Simulation summary

CoAg (R-3m, No. 166), (10-10) surface, 6.3 Å film by r2SCAN => DOS near EF (about ±0.2 eV) 0.596 states/eV per atom, spin polarization around the Fermi energy -45.00 %, maximum spin magnetic moment on a single atom 2.026 Bohr magnetons